Computed values

At the AM05 level, MgZn2Cd4O7 in Imm2 (remark: doubtful: it includes the strain energy of another functional's geometry) shows an energy relative to the composition-weighted average of MgZn₆O₇ and MgCd₆O₇ in their Imm2 forms of 9.771 meV per atom.